Computed values

Formula & Space group & Case & Theory & Remark & Surface formation energy [J/m²] \\
\hline
(010)-oriented monoclinic Mg$_2$GaGe surface & P2$_1$/m, monoclinic & 4.0 Å thin film & PET-MAD-S 1.6 (machine-learned potential) & - & 0.70 \\
Ru2RhAl3 & P-3m1 & (10-10) surface, 18.2 Å film & PBEsol & - & 2.91 \\
TiSi & Cmcm & (010) surface, 18.6 Å film & r2SCAN & - & 2.05 \\
(010)-oriented monoclinic CoPt$_2$Ge$_4$ surface & C2/m, monoclinic & 8.3 Å thin film & HSE06 & doubtful: it includes the strain energy of another functional's geometry & 1.37 \\
(010)-oriented monoclinic ScBiSe$_3$ surface & P2$_1$/m, monoclinic & 7.9 Å thin film & WC & doubtful: it includes the strain energy of another functional's geometry & 0.55 \\
(001)-oriented monoclinic SrCa$_4$Ag$_2$ surface & P2$_1$/m, monoclinic & 8.2 Å thin film & PET-OMat-S (machine-learned potential) & - & 0.40 \\
(100)-oriented monoclinic Sc$_5$AsSe$_5$ surface & C2/m, monoclinic & 5.7 Å thin film & r2SCAN & - & 1.37 \\
(11$\bar{2}$0)-oriented trigonal BaYZn$_2$Ge$_2$ surface & P$\bar{3}$m1, trigonal & 8.5 Å thin film & rev-vdW-DF2 & doubtful: it includes the strain energy of another functional's geometry & 0.96 \\
(11$\bar{2}$0)-oriented rhombohedral CaHgBr$_2$ surface & R$\bar{3}$m, rhombohedral & 4.1 Å thin film & r2SCAN & - & 0.18 \\
(100)-oriented monoclinic Au$_6$Ag$_2$Zn$_3$ surface & C2/m, monoclinic & 9.2 Å thin film & PBEsol & - & 1.20 \\
CaMgIn & Pnma & (001) surface, 8.7 Å film & r2SCAN & - & 0.83 \\
(100)-oriented orthorhombic Ba$_6$Mg$_2$In surface & Fmmm, orthorhombic & 9.1 Å thin film & r2SCAN+SOC & doubtful: it includes the strain energy of another functional's geometry & 0.38 \\
(101)-oriented tetragonal CaPd$_2$Au$_4$ surface & I4/mmm, tetragonal & 8.4 Å thin film & HSE06 & doubtful: it includes the strain energy of another functional's geometry & 1.04 \\
BaMgO2 & P4/nmm & (100) surface, 7.8 Å film & HISS & doubtful: it includes the strain energy of another functional's geometry & 0.96 \\
(001)-oriented orthorhombic HfCoGe surface & Pnma, orthorhombic & 14.2 Å thin film & LDA & doubtful: it includes the strain energy of another functional's geometry & 2.81 \\
(010)-oriented monoclinic BeZnS$_2$ surface & Cm, monoclinic & 5.4 Å thin film & HISS & doubtful: it includes the strain energy of another functional's geometry & 0.61 \\
(001)-oriented orthorhombic EuIrSn$_2$ surface & Cmcm, orthorhombic & 7.5 Å thin film & HISS & doubtful: it includes the strain energy of another functional's geometry & 1.06 \\
cubic TlAt (thallium astatide) & Fm$\bar{3}$m, cubic & (001) surface plane, 7.0 Å thin film & r2SCAN+rVV10+SOC & - & 0.17 \\
(010)-oriented orthorhombic Zr$_2$ZnSi surface & Amm2, orthorhombic & 5.7 Å thin film & vdW-DF3-opt2 & doubtful: it includes the strain energy of another functional's geometry & 2.33 \\
(100)-oriented tetragonal HfRuPdGa surface & I$\bar{4}$m2, tetragonal & 4.2 Å thin film & r2SCAN & - & 1.86 \\
(100)-oriented orthorhombic TiPtSi$_2$ surface & Pmn2$_1$, orthorhombic & 8.0 Å thin film & HSE06 & doubtful: it includes the strain energy of another functional's geometry & 1.15 \\
(10$\bar{1}$0)-oriented hexagonal Mg$_3$Y$_3$Cu$_2$Ga surface & P$\bar{6}$2m, hexagonal & 19.3 Å thin film & LDA & doubtful: it includes the strain energy of another functional's geometry & 1.29 \\
Ca3Ga2Ge2 & Immm & (010) surface, 6.7 Å film & HSE06 & doubtful: it includes the strain energy of another functional's geometry & 1.00 \\
In2GaPSb2 & I-4m2 & (100) surface, 4.4 Å film & PBEsol & - & 0.44 \\